Simulation summary

Lu2Se in P6_3/mmc was studied in r2SCAN, where its rigidity modulus equals 46 GPa and its tensile modulus equals 111 GPa.
the Sr3Ti2O7(001) (I4/mmm)/CdTe(110) (F-43m) heterojunction was studied in r2SCAN+rVV10 with HSE06 band edges, where its VBO (Sr3Ti2O7 relative to CdTe) equals -0.841 eV and its CBO (Sr3Ti2O7 relative to CdTe) equals 1.32 eV.
Within r2SCAN+rVV10, a film of AuSn4(010) (Ccce) on Ta2Se3(10-1) (P2_1/m) is found to have an ideal work of separation of 0.446 J/m^2, a minimum distance across the interface d_min of 3.05 Å and a CPD of -0.130 eV.
Within r2SCAN+rVV10, W(110) on spinel-type MgGa2O4(001) (remark: this method failed a lab check: a work of adhesion's change between two substrates) is found to have an ideal work of separation of 1.36 J/m^2, a work of adhesion (lesser of the work of separation and twice the metal surface energy) of 1.36 J/m^2 and a contact angle of 131 °.
a film of NbRu(111) (P4/mmm) on Sr3As4(010) (Fdd2) was studied in r2SCAN+rVV10 (remark: this method failed a lab check: work of separation), where its ideal work of separation equals 2.59 J/m^2.
Within r2SCAN+rVV10 with HSE06 band edges, I-42d AgGaS2(101) on R-3m LiRhO2(10-14) is found to have a VBO (AgGaS2 relative to LiRhO2) of 0.497 eV and a CBO (AgGaS2 relative to LiRhO2) of -0.614 eV.
Within r2SCAN+rVV10 with HSE06 band edges, F-43m ErNiSb(100) on I-42d CuPN2(101) (remark: 4f levels left out) is found to have a VBO (ErNiSb relative to CuPN2) of 1.16 eV and a CBO (ErNiSb relative to CuPN2) of -1.74 eV.
Within r2SCAN+rVV10 with HSE06 band edges, the Li3NbO4(110) (I-43m)/CdS(110) (F-43m) heterojunction is found to have a VBO (Li3NbO4 relative to CdS) of -1.39 eV and a CBO (Li3NbO4 relative to CdS) of 1.99 eV.
Within r2SCAN+rVV10 with HSE06 band edges, the NaCl(100) (Fm-3m)/Li2AgSb(110) (F-43m) heterojunction is found to have a VBO (NaCl relative to Li2AgSb) of -4.92 eV and a CBO (NaCl relative to Li2AgSb) of 1.10 eV.
1L-Mo0.5W0.5Se2/1L-WSe2 was studied in r2SCAN+rVV10 with HSE06 band edges (remark: this method failed a lab check: barrier for holes), where its VBO (WSe2 relative to Mo0.5W0.5Se2) equals 0.182 eV.
a film of Al(111) (Fm-3m) on NiPS3(001) (C2/m) was studied in r2SCAN+rVV10 (remark: this method failed a lab check: work of separation), where its ideal work of separation equals 0.343 J/m^2.
Within r2SCAN+rVV10, a film of PtCoO2(0001) (R-3m) on GaP(111)B (F-43m) (remark: this method failed a lab check: work of separation) is found to have an ideal work of separation of 4.27 J/m^2.
Si0.875Sn0.125/Si0.28125Ge0.71875 on Ge(001) was studied in HSE06 + SOC, where its CBO (Si0.28125Ge0.71875 relative to Si0.875Sn0.125) equals 0.374 eV and its computed band gap E_g of Si0.28125Ge0.71875 equals 0.774 eV.
a film of MgAg(110) (Pm-3m) on CuS2(110) (Pa-3) was studied in r2SCAN+rVV10, where its ideal work of separation equals 2.26 J/m^2, its minimum distance across the interface d_min equals 2.34 Å and its CPD equals -1.35 eV.
Ru(0001) on fluorite-type CaF2(110) was studied in r2SCAN+rVV10 with HSE06 band edges, where its Schottky barrier height for electrons equals 4.03 eV.
CdTe(001) covered by WGe2 was studied in r2SCAN with HSE06 band edges (remark: this method failed a lab check: a barrier's change between two contacts on one III–V crystal; this method failed a lab check: a barrier's change between two nitrides or other such compounds on Si or Ge), where its Schottky barrier height for electrons equals 0.338 eV and its Schottky barrier height for holes equals 0.905 eV.
Within r2SCAN+rVV10, a film of Zr3GeO8(001) (I-42m) on C(100) (Fd-3m) is found to have an ideal work of separation of 3.05 J/m^2, a minimum distance across the interface d_min of 1.39 Å and an interface dipole of -0.901 eV.
a film of Pd(110) (Fm-3m) on Si3N4(10-10) (P31c) was studied in r2SCAN+rVV10 (remark: this method failed a lab check: work of separation), where its ideal work of separation equals 2.62 J/m^2.
Within r2SCAN+rVV10 with HSE06 band edges, I4/mcm AgAuF4(112) on P63/mmc InSe(0001) is found to have a VBO (AgAuF4 relative to InSe) of -1.69 eV and a CBO (AgAuF4 relative to InSe) of -0.508 eV.
Ag(111) on Ta-terminated TaN(10−12) (tungsten carbide type) was studied in r2SCAN+rVV10, where its ideal work of separation equals 2.69 J/m^2, its work of adhesion (lesser of the work of separation and twice the metal surface energy) equals 2.48 J/m^2, its contact angle equals 0 ° and its metal–substrate distance equals 2.16 Å.
the Hf3Ge2(111) (P4/mbm)/Cu2ZnSiS4(110) (Pmn2_1) interface was studied in r2SCAN+rVV10 with HSE06 band edges (remark: this method failed a lab check: a barrier's change between two metals on one substrate), where its Schottky barrier height for electrons equals 1.53 eV and its Schottky barrier height for holes equals 1.17 eV.
Ba3GaO5 in I4/mcm was studied in r2SCAN (remark: the crystal is unstable), where its −ΔE_rxn with solid Ni equals 3.93 eV per Ni atom.
Within r2SCAN+rVV10, a film of CaF2(111) (Fm-3m) on Cu2HgSiSe4(010) (Pmn2_1) is found to have an ideal work of separation of 0.352 J/m^2, a minimum distance across the interface d_min of 2.28 Å and an interface dipole of -0.486 eV.
Within r2SCAN+rVV10, a film of CuAlSe2(101) (I-42d) on InP(110) (F-43m) is found to have an ideal work of separation of 0.868 J/m^2, a minimum distance across the interface d_min of 2.16 Å and an interface dipole of 0.114 eV.